First-principles data

Si-Ge bond breaking by H2O, with assistance from HF, in the water-solvated Si(GeH3)(OH)2-GeH3 cluster model of SiGe, 3 extra explicit H2O, [etchant] = 1 M, direct route, no adduct by LC-ωPBE-D3(BJ)/SMD//B3LYP-D4 (remark: this method missed its lab check; ωB97M-V's barriers for Ge and SiGe are far above those from measured etch rates) -> Gibbs energy barrier at 25 °C (largest rise from the reactants or any minimum reached first) 100.0 kJ/mol, log10 of the Eyring rate per bond in s⁻¹ (25 °C, 1 mol/L of etchant) -4.7
D022 Al3Ta (I4/mmm, no. 139) by PBEsol + Boltzmann transport with electron-phonon scattering (remark: the same calculation in r2SCAN missed its lab check) -> phonon-limited resistivity at 295 K (along a) 23.5 μΩ cm, phonon-limited resistivity at 295 K (along c) 23.1 μΩ cm, phonon-limited resistivity at 295 K (from the conductivity's mean over directions) 23.4 μΩ cm, electron mean free path at 295 K, as ρλ over the phonon-limited resistivity 23.5 nm